Computed values

With DFT (PBEsol), we obtain for neutral sodium on the silver site in AgNa₂AsS₄ (space group I4̄) (32 atoms per supercell, pure elements as reference) a defect formation enthalpy ΔH_f of -1.81 eV.
Calculations on Au₄Sc (space group I4/m) with DFT (r2SCAN) yield a V/N of 17.7 Å^3/atom.